Calculated properties

tetragonal GaZnNi$_6$ in P4/mmm | r²SCAN | plasma frequency 4.90 eV | rms Fermi velocity 4.22 ×10⁵ m/s | resistivity times mean free path 9.76 ×10⁻¹⁶ Ω m² | lowest plasma frequency 4.79 eV | highest plasma frequency 4.96 eV | resistivity times mean free path along best axis 9.70 ×10⁻¹⁶ Ω m²
InGaN2 in Pmc21 | r²SCAN | electron effective mass 0.11 m_e
rhombohedral ScAgSeS in R3m | r²SCAN | field gradient Vzz (Se) 2.01 ×10²¹ V/m² | field gradient's asymmetry (Se) 0.00 | field gradient Vzz (S) 4.09 ×10²¹ V/m² | field gradient's asymmetry (S) 0.00 | quadrupole coupling size (S) 6.86 MHz | highest NQR line (S) 3.43 MHz
rhombohedral PuMnCa$_2$O$_6$ in R$\bar{3}$ | r2SCAN+U | sizes of spin moments (with spin-orbit coupling, Mn) 2.80 μB | sizes of spin moments (with spin-orbit coupling, Pu) 3.29 μB | net spin moment (with spin-orbit coupling) 6.83 μB per formula unit